Relaxed structures from a DFT study of Mn on Mg's site in Mg3CdTe4 (P-43m)

They can include metastable forms and reference structures, such as a clean host or a free molecule. Learned potentials proposed many of the starting structures, and made any amorphous part.

A periodic cell (Cd6Mg17MnTe24, charge -1, net moment 4 μB), relaxed in HSE06:
48
Lattice="6.4584 -6.4584 6.4584 6.4584 -6.4584 -6.4584 6.4584 12.9167 0" pbc="T T T"
Te 8.089 -4.784 -4.778
Te 11.286 -1.626 -4.836
Te 8.082 1.631 -4.827
Te 11.297 4.823 -4.826
Mg 9.679 -6.454 -3.241
Mn 6.461 -3.232 -3.241
Mg 12.908 -3.228 -3.232
Mg 9.666 -0.014 -3.227
Mg 12.932 3.229 -3.229
Mg 9.716 6.472 -3.225
Te 4.847 -4.773 -1.699
Te 8.082 -1.682 -1.691
Te 11.292 -11.287 -1.624
Te 8.101 -8.1 -1.631
Te 11.28 -4.815 -1.642
Te 14.556 -1.64 -1.634
Te 4.821 1.628 -1.629
Te 11.279 1.629 -1.643
Te 8.104 4.819 -1.647
Te 8.095 11.267 -1.641
Mg 9.708 -9.674 0.013
Cd 12.858 -6.496 0.026
Mg 3.264 -3.239 -0.025
Mg 9.658 -3.229 -0.019
Mg 16.149 -3.233 0.016
Cd 0.063 0.028 0.026
Cd 6.501 -0.041 -0.041
Cd 12.909 -0.009 -0.003
Mg 3.214 3.212 0.009
Mg 9.69 3.225 0.009
Cd 6.479 6.456 -0.005
Cd 12.874 6.489 -0.045
Te 8.089 -4.833 1.636
Te 4.83 -1.633 1.634
Te 11.27 -1.64 1.63
Te 8.089 1.637 1.642
Te 14.55 1.621 1.625
Te 11.286 4.811 1.645
Te 8.111 8.092 1.629
Te 11.296 -8.142 1.685
Mg 9.697 -6.472 3.216
Mg 6.46 -3.233 3.227
Mg 12.905 -3.239 3.23
Mg 9.677 -0.006 3.234
Mg 12.925 3.221 3.227
Mg 9.704 6.46 3.236
Te 8.088 -1.636 4.83
Te 11.284 1.63 4.827

A periodic cell (Cd6Mg17MnTe24, charge -2, net moment 3 μB), relaxed in HSE06:
48
Lattice="6.4584 -6.4584 6.4584 6.4584 -6.4584 -6.4584 6.4584 12.9167 0" pbc="T T T"
Te 8.104 -4.75 -4.756
Te 11.284 -1.63 -4.83
Te 8.08 1.635 -4.821
Te 11.295 4.821 -4.821
Mg 9.677 -6.446 -3.242
Mn 6.46 -3.237 -3.226
Mg 12.912 -3.22 -3.232
Mg 9.663 -0.013 -3.233
Mg 12.927 3.237 -3.229
Mg 9.714 6.469 -3.233
Te 4.834 -4.776 -1.696
Te 11.275 -4.799 -1.661
Te 8.094 -1.696 -1.703
Te 11.275 1.636 -1.651
Te 8.105 4.812 -1.657
Te 8.106 -8.104 -1.637
Te 14.565 -1.645 -1.64
Te 4.817 1.632 -1.632
Mg 9.706 -9.683 0.007
Cd 12.826 -6.512 0.027
Mg 3.257 -3.236 -0.027
Mg 9.664 -3.231 -0.024
Mg 16.148 -3.232 0.028
Cd 0.097 0.042 0.024
Cd 6.522 -0.047 -0.035
Cd 12.914 -0.01 -0.004
Mg 3.216 3.22 0.002
Mg 9.689 3.227 0.009
Cd 6.476 6.454 -0.003
Cd 12.871 6.491 -0.034
Te 8.105 -4.823 1.645
Te 4.816 -1.641 1.64
Te 11.265 -1.645 1.636
Te 14.551 1.628 1.63
Te 8.111 8.101 1.636
Te 11.276 -8.175 1.709
Te 8.099 1.655 1.656
Te 11.278 4.801 1.654
Mg 9.7 -6.48 3.219
Mg 6.46 -3.23 3.219
Mg 12.902 -3.245 3.229
Mg 9.678 -0.002 3.235
Mg 12.919 3.213 3.226
Mg 9.704 6.46 3.234
Te 4.83 -4.818 4.815
Te 8.093 -1.643 4.811
Te 11.278 1.635 4.827
Te 14.559 4.788 4.795

A periodic cell (Cd6Mg17MnTe24, charge +2, net moment 3 μB), relaxed in HSE06:
48
Lattice="6.4584 -6.4584 6.4584 6.4584 -6.4584 -6.4584 6.4584 12.9167 0" pbc="T T T"
Te 8.099 1.631 -4.771
Te 11.283 4.825 -4.769
Te 8.114 -4.783 -4.725
Mn 6.462 -3.236 -3.26
Mg 9.769 -0.007 -3.289
Mg 9.613 6.461 -3.284
Mg 9.761 -6.517 -3.193
Mg 12.933 3.187 -3.228
Te 4.819 -4.737 -1.712
Te 8.097 -1.716 -1.716
Te 11.273 -11.25 -1.618
Te 8.106 -8.102 -1.641
Te 11.339 -4.899 -1.601
Te 14.576 -1.653 -1.634
Te 4.817 1.642 -1.643
Te 11.292 1.604 -1.638
Te 8.092 4.84 -1.642
Cd 6.504 -6.464 -0.036
Cd 13.028 -6.481 0.033
Mg 9.75 -3.295 -0.003
Mg 16.152 -3.236 0.015
Cd 6.418 -0.006 -0.041
Cd 12.929 -0.025 -0.016
Cd 19.273 0.01 0.027
Mg 9.69 3.223 -0.047
Mg 16.099 3.186 0.019
Mg 3.284 3.266 0.014
Cd 6.461 6.466 -0.015
Mg 9.624 9.746 0.001
Te 8.076 -4.812 1.599
Te 4.842 -1.65 1.6
Te 11.268 -1.64 1.604
Te 8.12 1.575 1.571
Te 14.484 1.661 1.647
Te 4.896 4.786 1.65
Te 11.257 4.877 1.57
Te 8.108 8.092 1.611
Te 11.263 -8.133 1.742
Mg 6.459 -3.23 3.227
Mg 12.903 -3.193 3.224
Mg 9.703 -0.013 3.23
Mg 6.522 3.167 3.234
Mg 12.851 3.279 3.23
Mg 9.678 6.467 3.23
Mg 9.616 -6.403 3.274
Te 8.108 -1.671 4.838
Te 11.271 1.639 4.827
Te 8.036 -8.032 4.851

A periodic cell (Cd6Mg17MnTe24, charge +3, net moment 4 μB), relaxed in HSE06:
48
Lattice="6.4584 -6.4584 6.4584 6.4584 -6.4584 -6.4584 6.4584 12.9167 0" pbc="T T T"
Te 8.094 1.636 -4.766
Te 11.287 4.819 -4.76
Te 8.131 -4.772 -4.731
Mn 6.462 -3.242 -3.276
Mg 9.741 -0.04 -3.289
Mg 9.645 6.473 -3.272
Mg 9.766 -6.512 -3.204
Mg 12.947 3.173 -3.223
Te 4.825 -4.724 -1.718
Te 8.082 -1.725 -1.725
Te 4.815 1.649 -1.655
Te 11.285 -11.252 -1.607
Te 8.115 -8.101 -1.64
Te 11.343 -4.899 -1.593
Te 14.577 -1.647 -1.643
Te 11.263 1.597 -1.641
Te 8.094 4.858 -1.646
Cd 6.518 -6.46 -0.048
Cd 13.029 -6.485 0.037
Mg 9.728 -3.295 -0.035
Mg 3.184 -3.172 -0.002
Mg 16.152 -3.24 0.031
Cd 6.4 -0.008 -0.048
Cd 12.952 -0.034 -0.014
Cd 19.273 0.001 0.033
Mg 9.681 3.229 -0.025
Mg 16.107 3.177 0.019
Mg 3.286 3.273 0.009
Cd 6.463 6.481 -0.007
Te 8.079 -4.807 1.597
Te 4.847 -1.653 1.607
Te 11.233 -1.629 1.593
Te 8.107 1.575 1.564
Te 4.898 4.797 1.642
Te 11.273 4.886 1.562
Te 8.121 8.087 1.617
Te 11.25 -8.148 1.744
Te 14.473 1.65 1.651
Mg 6.46 -3.233 3.233
Mg 12.913 -3.177 3.224
Mg 9.667 -0.014 3.248
Mg 6.519 3.168 3.23
Mg 12.852 3.279 3.237
Mg 9.712 6.473 3.239
Mg 9.614 -6.409 3.263
Te 8.098 -1.676 4.846
Te 11.258 1.639 4.824
Te 8.041 -8.033 4.862

A periodic cell (Cd6Mg17MnTe24, charge +3, net moment 2 μB), relaxed in DD-RSH-CAM:
48
Lattice="6.4584 -6.4584 6.4584 6.4584 -6.4584 -6.4584 6.4584 12.9167 0" pbc="T T T"
Te 8.151 -4.793 -4.77
Te 11.325 -1.663 -4.793
Te 8.098 1.633 -4.775
Te 11.28 4.818 -4.773
Mg 9.765 0.035 -3.27
Mg 9.619 6.414 -3.261
Mg 9.747 -6.507 -3.205
Mn 6.457 -3.227 -3.221
Mg 12.931 3.202 -3.232
Te 8.1 -8.099 -1.659
Te 8.164 -1.67 -1.68
Te 4.82 1.635 -1.653
Te 11.215 8.128 -1.68
Te 11.275 -11.264 -1.641
Te 11.311 -4.875 -1.609
Te 14.586 -1.659 -1.632
Te 11.309 1.629 -1.629
Te 8.074 4.819 -1.634
Mg 9.69 3.225 -0.061
Cd 6.532 -6.498 0.002
Cd 13.036 -6.449 -0.008
Mg 9.757 -3.265 0.015
Mg 16.151 -3.238 0.025
Cd 6.393 0.029 0.002
Cd 12.926 -0.031 -0.033
Cd 19.263 -0.025 -0.008
Mg 16.107 3.184 -0.026
Mg 3.275 3.267 -0.02
Cd 6.457 6.468 -0.027
Mg 9.624 9.718 0.016
Te 8.084 -4.8 1.605
Te 4.835 -1.662 1.609
Te 11.29 -1.627 1.643
Te 8.136 1.598 1.586
Te 11.245 4.855 1.581
Te 8.091 8.083 1.638
Te 11.216 -8.122 1.679
Te 14.517 1.661 1.667
Mg 6.46 -3.232 3.219
Mg 12.907 -3.214 3.228
Mg 9.705 0 3.235
Mg 6.502 3.177 3.233
Mg 12.862 3.273 3.235
Mg 9.677 6.455 3.223
Mg 9.633 -6.412 3.256
Te 8.068 -8.051 4.843
Te 8.106 -1.666 4.816
Te 11.264 1.651 4.832

A periodic cell (Cd6Mg17MnTe24, charge +2, net moment 3 μB), relaxed in DD-RSH-CAM:
48
Lattice="6.4584 -6.4584 6.4584 6.4584 -6.4584 -6.4584 6.4584 12.9167 0" pbc="T T T"
Te 8.172 -4.813 -4.763
Te 8.107 1.639 -4.766
Te 11.275 4.818 -4.763
Mn 6.463 -3.235 -3.254
Mg 9.783 0.008 -3.289
Mg 9.598 6.445 -3.283
Mg 9.775 -6.531 -3.188
Mg 12.93 3.184 -3.229
Te 8.162 -1.679 -1.676
Te 4.822 1.647 -1.654
Te 14.561 4.81 -1.652
Te 11.213 8.143 -1.676
Te 11.265 -11.247 -1.627
Te 11.335 -4.889 -1.608
Te 14.579 -1.658 -1.638
Te 11.295 1.615 -1.636
Te 8.088 4.829 -1.64
Cd 6.506 -6.476 -0.024
Cd 13.038 -6.467 0.02
Mg 9.766 -3.293 0.013
Mg 16.152 -3.236 0.012
Cd 6.416 0.007 -0.031
Cd 12.928 -0.026 -0.017
Cd 19.264 -0.004 0.013
Mg 9.689 3.223 -0.049
Mg 16.084 3.18 0.005
Mg 3.299 3.272 -0.002
Cd 6.46 6.466 -0.016
Mg 9.609 9.745 0.018
Te 8.075 -4.801 1.601
Te 4.843 -1.66 1.602
Te 11.273 -1.638 1.615
Te 8.13 1.585 1.579
Te 11.247 4.867 1.579
Te 8.103 8.09 1.623
Te 11.204 -8.103 1.702
Te 14.485 1.662 1.65
Te 4.894 4.785 1.652
Mg 6.459 -3.229 3.23
Mg 12.906 -3.191 3.222
Mg 9.706 -0.01 3.229
Mg 6.523 3.172 3.233
Mg 12.849 3.274 3.23
Mg 9.675 6.464 3.23
Mg 9.605 -6.389 3.277
Te 8.042 -8.041 4.843
Te 8.115 -1.673 4.829
Te 11.266 1.643 4.823

A periodic cell (Cd6Mg17MnTe24, charge +1, net moment 4 μB), relaxed in DD-RSH-CAM:
48
Lattice="6.4584 -6.4584 6.4584 6.4584 -6.4584 -6.4584 6.4584 12.9167 0" pbc="T T T"
Cd 12.857 6.444 -6.421
Te 8.135 -4.872 -4.763
Te 11.332 -1.642 -4.794
Te 8.103 1.663 -4.791
Te 11.278 4.789 -4.791
Mg 9.769 0.054 -3.263
Mg 9.612 6.397 -3.266
Mg 9.771 -6.545 -3.212
Mn 6.471 -3.237 -3.231
Mg 12.957 3.207 -3.231
Te 8.129 -1.602 -1.695
Te 11.238 8.07 -1.699
Te 11.284 -11.257 -1.607
Te 8.143 -8.126 -1.62
Te 11.323 -4.875 -1.631
Te 14.577 -1.638 -1.648
Te 4.785 1.668 -1.619
Te 11.313 1.651 -1.629
Te 8.066 4.798 -1.635
Cd 12.993 -6.459 0.038
Mg 9.712 -3.264 -0.05
Mg 3.203 -3.199 -0.045
Mg 16.152 -3.235 -0.013
Cd 6.443 0.02 -0.042
Cd 12.922 -0.024 -0.015
Mg 9.687 3.225 -0.017
Cd 12.938 6.433 -0.045
Cd 6.463 6.468 -0.011
Mg 16.136 3.182 0.063
Mg 3.246 3.263 0.064
Te 8.067 -4.795 1.58
Te 4.855 -1.671 1.581
Te 11.252 -1.652 1.598
Te 8.117 1.597 1.604
Te 11.259 4.86 1.599
Te 8.126 8.104 1.605
Te 11.242 -8.051 1.708
Te 14.505 1.633 1.662
Mg 6.46 -3.231 3.233
Mg 12.877 -3.214 3.222
Mg 9.688 -0.03 3.228
Mg 6.513 3.194 3.227
Mg 12.864 3.257 3.222
Mg 9.692 6.483 3.232
Mg 9.607 -6.376 3.264
Te 8.1 -1.668 4.849
Te 11.266 1.626 4.809
Te 14.51 4.859 4.822

A periodic cell (Cd6Mg17MnTe24, net moment 5 μB), relaxed in DD-RSH-CAM:
48
Lattice="6.4584 -6.4584 6.4584 6.4584 -6.4584 -6.4584 6.4584 12.9167 0" pbc="T T T"
Te 8.112 -4.838 -4.834
Te 11.291 -1.641 -4.82
Te 8.098 1.637 -4.819
Te 11.282 4.815 -4.819
Mg 9.693 -6.466 -3.223
Mn 6.46 -3.23 -3.23
Mg 9.697 0 -3.237
Mg 12.921 3.219 -3.233
Mg 9.684 6.452 -3.236
Te 11.286 -4.824 -1.638
Te 8.116 -1.627 -1.626
Te 14.563 -1.646 -1.641
Te 4.822 1.641 -1.638
Te 11.285 1.631 -1.64
Te 8.098 4.815 -1.642
Te 14.558 4.809 -1.64
Te 11.264 8.08 -1.625
Cd 12.926 -6.46 -0.006
Mg 3.225 -3.227 0.002
Mg 9.694 -3.238 0.003
Mg 16.15 -3.233 0.002
Cd 6.456 0 -0.002
Cd 12.923 -0.009 -0.009
Mg 3.236 3.234 0
Mg 9.69 3.223 -0.007
Mg 16.144 3.219 0.001
Cd 12.922 6.448 -0.005
Cd 6.463 6.453 -0.008
Te 11.265 -8.082 1.625
Te 8.095 -4.824 1.635
Te 4.822 -1.64 1.637
Te 11.282 -1.638 1.633
Te 8.101 1.633 1.631
Te 14.548 1.633 1.638
Te 11.276 4.818 1.63
Te 8.099 8.089 1.633
Mg 9.684 -6.453 3.233
Mg 6.459 -3.232 3.228
Mg 12.915 -3.229 3.225
Mg 9.693 -0.001 3.223
Mg 6.468 3.22 3.226
Mg 12.91 3.229 3.226
Mg 9.689 6.454 3.224
Te 8.103 -1.64 4.815
Te 11.279 1.634 4.82
Te 14.553 4.817 4.817
Te 11.278 8.093 4.818
Cd 12.914 6.452 6.453

A periodic cell (Cd6Mg17MnTe24, charge -1, net moment 4 μB), relaxed in DD-RSH-CAM:
48
Lattice="6.4584 -6.4584 6.4584 6.4584 -6.4584 -6.4584 6.4584 12.9167 0" pbc="T T T"
Te 8.137 -4.819 -4.821
Te 11.295 -1.643 -4.816
Te 8.095 1.655 -4.816
Te 11.282 4.799 -4.815
Mg 9.701 0.012 -3.253
Mg 9.679 6.444 -3.252
Mg 9.706 -6.472 -3.223
Mn 6.46 -3.229 -3.243
Mg 12.929 3.216 -3.234
Te 11.286 -4.809 -1.651
Te 8.133 -1.641 -1.657
Te 14.567 4.806 -1.651
Te 11.252 8.094 -1.655
Te 14.559 -1.653 -1.645
Te 4.818 1.642 -1.645
Te 11.275 1.641 -1.644
Te 8.108 4.807 -1.648
Cd 12.903 -6.461 0.002
Mg 3.227 -3.225 -0.002
Mg 9.693 -3.24 0.002
Mg 16.149 -3.232 0
Cd 0.025 -0.009 0.006
Cd 6.485 -0.006 -0.004
Cd 12.914 -0.016 -0.003
Mg 3.246 3.243 -0.007
Mg 9.69 3.225 0.008
Mg 16.134 3.21 -0.004
Cd 12.898 6.448 -0.007
Cd 6.473 6.457 -0.005
Te 11.241 -8.098 1.638
Te 8.097 -4.814 1.638
Te 4.82 -1.651 1.638
Te 11.258 -1.639 1.647
Te 14.54 1.639 1.644
Te 8.109 1.65 1.65
Te 8.12 8.091 1.644
Te 11.264 4.803 1.652
Mg 9.672 -6.449 3.236
Mg 6.459 -3.233 3.232
Mg 12.906 -3.224 3.225
Mg 9.684 0.007 3.238
Mg 6.468 3.227 3.225
Mg 12.906 3.225 3.226
Mg 9.695 6.447 3.24
Te 4.823 -4.824 4.821
Te 8.1 -1.643 4.815
Te 11.282 1.64 4.819
Te 14.553 4.801 4.802

A periodic cell (Cd6Mg17MnTe24, charge -2, net moment 3 μB), relaxed in DD-RSH-CAM:
48
Lattice="6.4584 -6.4584 6.4584 6.4584 -6.4584 -6.4584 6.4584 12.9167 0" pbc="T T T"
Te 8.162 -4.777 -4.782
Te 8.088 1.655 -4.803
Te 11.29 4.805 -4.806
Mg 9.697 0.004 -3.26
Mg 9.68 6.452 -3.26
Mg 9.699 -6.466 -3.213
Mn 6.459 -3.236 -3.221
Mg 12.918 -3.21 -3.233
Mg 12.932 3.218 -3.232
Te 11.276 -4.778 -1.672
Te 8.152 -1.659 -1.675
Te 11.234 8.103 -1.668
Te 14.572 -1.652 -1.638
Te 4.821 1.648 -1.643
Te 11.269 1.641 -1.643
Te 8.108 4.809 -1.648
Te 14.563 4.794 -1.648
Cd 12.854 -6.494 0.001
Mg 3.23 -3.223 -0.007
Mg 9.691 -3.244 -0.004
Mg 16.148 -3.231 0.03
Cd 0.072 0.026 -0.002
Cd 6.498 -0.026 -0.001
Cd 12.916 -0.016 -0.019
Mg 3.242 3.243 -0.022
Mg 9.689 3.228 0.018
Mg 16.139 3.207 -0.017
Cd 6.472 6.459 -0.018
Cd 12.899 6.471 -0.003
Te 11.27 -1.633 1.624
Te 14.533 1.627 1.616
Te 4.842 4.829 1.614
Te 8.106 8.086 1.624
Te 11.216 -8.147 1.683
Te 8.12 -4.807 1.662
Te 4.8 -1.657 1.658
Te 8.116 1.669 1.676
Te 11.262 4.791 1.672
Mg 9.678 -6.459 3.25
Mg 6.461 -3.23 3.229
Mg 12.896 -3.227 3.226
Mg 9.688 -0.003 3.235
Mg 12.912 3.203 3.225
Mg 9.693 6.461 3.236
Te 4.812 -4.813 4.798
Te 8.114 -1.649 4.795
Te 11.269 1.643 4.83
Te 14.557 4.765 4.785

A periodic cell (Cd6Mg17MnTe24, charge +3, net moment 4 μB), relaxed in DD-RSH-CAM with forces of up to 0.11 eV/Å left:
48
Lattice="6.4584 -6.4584 6.4584 6.4584 -6.4584 -6.4584 6.4584 12.9167 0" pbc="T T T"
Te 8.195 -4.811 -4.775
Te 8.133 1.637 -4.773
Te 11.261 4.799 -4.744
Mn 6.462 -3.25 -3.274
Mg 9.735 -0.097 -3.286
Mg 9.623 6.46 -3.257
Mg 9.782 -6.533 -3.2
Mg 12.999 3.206 -3.222
Te 8.128 -1.696 -1.683
Te 14.57 -1.656 -1.658
Te 4.836 1.649 -1.7
Te 8.073 4.841 -1.652
Te 11.201 8.156 -1.694
Te 11.277 -11.258 -1.604
Te 8.1 -8.078 -1.643
Te 11.328 -4.896 -1.59
Te 1.617 -1.584 -1.6
Te 11.222 1.637 -1.64
Cd 13.028 -6.491 0.028
Cd 6.502 -6.444 -0.028
Mg 9.712 -3.301 -0.019
Mg 16.171 -3.247 0.007
Cd 13.01 -0.064 0.005
Cd 6.413 0 -0.045
Cd 19.271 -0.023 0.019
Mg 16.103 3.205 -0.006
Mg 3.313 3.25 -0.02
Mg 9.643 3.263 0.018
Cd 6.454 6.483 -0.006
Mg 9.637 9.73 0.042
Te 8.063 -4.793 1.602
Te 4.863 -1.66 1.601
Te 11.223 -1.605 1.585
Te 8.106 1.585 1.587
Te 14.475 1.679 1.634
Te 4.897 4.78 1.636
Te 11.26 4.879 1.582
Te 8.101 8.084 1.635
Te 11.198 -8.115 1.692
Mg 6.46 -3.23 3.24
Mg 12.942 -3.199 3.208
Mg 6.493 3.157 3.232
Mg 12.855 3.291 3.247
Mg 9.705 6.482 3.232
Mg 9.611 -6.395 3.251
Mg 9.672 0.013 3.265
Te 8.119 -1.675 4.84
Te 11.274 1.656 4.817
